Within r2SCAN+rVV10, Sc3TiMnP5 (P6_3/mmc) (remark: the magnetic order is undecided) is found to have a largest atomic magnetic moment of 3.32 μ_B, a saturation magnetic polarisation J_s of 0.00 T, an abs(P(E_F)) of 0.00 % and a lowest energy among non-FM spin configurations, referenced to FM of 0.0 meV per magnetic atom.
InReS3 (P-1) was studied in r2SCAN+rVV10, where its formation energy equals -0.5 eV/atom.
Mg4HfN4 (Pnnm) was studied in r2SCAN+rVV10, where its formation energy equals -1.2 eV/atom.
TbTiVN4 (P212121) was studied in r²SCAN (remark: 4f levels left out), where its computed smallest direct band-gap energy E_g,dir equals 1.98 eV.
Li2FeN2 (Ibam) was studied in GGA-PBEsol, where its computed E_g equals 0.0 eV.
Ni4PtCu (Amm2) was studied in r²SCAN, where its modulus of rigidity equals 89 GPa and its elastic modulus (E) equals 234 GPa.
Within r2SCAN+U+rVV10, ordered Cs0.5Li0.5CoSi2O5F (C2/m) is found to have a formation energy of -2.8 eV/atom.
The (001) surface of NaBaAlWO6 (P4/nmm) was studied in r²SCAN, where its ionization potential equals 5.4 eV.